Calculated properties

PBEsol run on triclinic ordered Cu₂SiTe₂.₅Se₀.₅ (P1) finished: enthalpy of mixing ΔH_mix from the Cc end members Cu₂SiSe₃ and Cu₂SiTe₃ = 16.68 meV/atom